Calculations on ordered Mg0.625Cd0.375Se in No. 16 (lattice fixed to that of Mg5Cd3S8) with HSE06@PBE yield a calculated E_g (direct) of 3.191 eV.
With rSCAN, we obtain for germanium carbide in No. 194 (1.5 GPa) a calculated E_g (direct) of 0.605 eV.
With HSE06@PBE, we obtain for In2Ga2SSe3 in P3m1 (+2.4% biaxial strain in the (0001) plane, other dimensions held) a calculated E_g (direct) of 0.810 eV.
With PBE+D3(BJ), we obtain for GeSn3S5Se3 in Pm (-0.8% biaxial strain in the (001) plane) a calculated E_g (direct) of 0.508 eV.